CH2OH adsorbed on Ru(10-15) precovered with 0.6 cymene per nm², 1.69 nm² cell, cymene: p-cymene by optB88-vdW//rev-vdW-DF2 (remark: the same calculation in rev-vdW-DF2 missed its lab check on clean surfaces; the search may have missed a lower arrangement of the layer; the clean surface's cell may differ in width) → change in adsorbate binding energy from the clean surface (positive = weakened, negative = strengthened) -0.02 eV
bare m-ZrO2(001) + 11.2 HF(ads)/nm² in a rearranged geometry, removal of one surface atom as H2O(g), 1.07 nm² cell by rev-vdW-DF2//r²SCAN+rVV10 (remark: not checked against measurements; a rebuilt layer, which a real surface needn't reach; an upper bound) → removal energy at the easiest site found, with any ligands taken from the surface 0.84 eV
dangling bond on a germanium atom with two Ge and one O nearest neighbors, in the vicinity of the Al2O3/Ge(001) interface, 0.3 Å into the Ge from interface 2, the lower (001) face of Ge against Al2O3, total charge 0, reaction: Ge-H → bare Ge + H on a nearby anion by r²SCAN + transition-state theory with a kT/h prefactor (remark: one path at one site in one model; the products have a lower arrangement; not checked against measurements) → log10 kr (s⁻¹, ZPE-corrected, T = 125 °C) 9.9, log10 kr (s⁻¹, ZPE-corrected, T = 400 °C) 11.4
dissociation of adsorbed H2O2 into 2 adsorbed OH on Rh(111) at a Cl precoverage of 6.0 nm⁻², 1.01 nm² cell by rev-vdW-DF2 (remark: not checked against measurements; an adsorbed state may be short-lived) → ΔrE for separately adsorbed species -2.13 eV
alpha-dibismuth tritelluride, substitutional P impurity at the Bi site by DD-RSH-CAM (remark: this method missed its lab check) → sole stable charge state 0.00 e
amorphous indium gallium zinc oxide with an atomic ratio of In:Ga:Zn = 3:2:1, O atom (of a hydroxyl; neighbours Ga at 2.02 Å (which has 5 O), In at 2.17 Å (6 O), In at 2.21 Å (6 O); H at 0.994 Å; 0.99 Å from the defect) at interstitial H (charge +1; as a hydroxyl; nearest metals Ga at 2.4 Å, Ga at 2.6 Å, Ga at 2.6 Å, In at 2.6 Å and In at 2.9 Å) by LAK ΔSCF on r²SCAN geometries (remark: a learned potential made the glass; without the cell's charged background, about 0.2 eV higher per unit of positive charge) → O 1s XPS binding energy shift vs. the mean over O atoms in the defect-free film 1.99 eV
hafnium(IV) oxide (HfO2) (Pca21, orthorhombic), La-H pair (La_Hf–H_i), charge 0, C1 symmetry, local vibrational mode: the 2nd highest of 2, a bend or wag of H across its bond to O by RPBE at r²SCAN's lattice → ν_harm 924 cm-1
Ge(100)-(2×1), with one H on each dimer atom, after adsorbing 2.3 HF per nm², reaction HF(g) → HF(surface, split or whole), 1.28 nm² cell by rev-vdW-DF2//r²SCAN+rVV10 (remark: r2SCAN+rVV10 missed its lab check on metals; a rebuilt layer, which a real surface needn't reach) → mean ΔE_rxn from zero up to this coverage -0.41 eV, average reaction energy from 1.6 per nm² to this coverage -0.35 eV